DFT results

## TiNb₃O₆ in R-3, face: (1 0 1)
r2SCAN meta-GGA results
surface energy of the most stable (101) termination: 0.92 J m-2

## La2Cu3In5 in Ibam, face: (1 0 1)
r2SCAN meta-GGA results
surface energy of the most stable (101) termination: 0.88 J m-2

## LaPd2Ga in Pnma, face: (1 0 1)
r2SCAN meta-GGA results
surface energy of the most stable (101) termination: 0.98 J m-2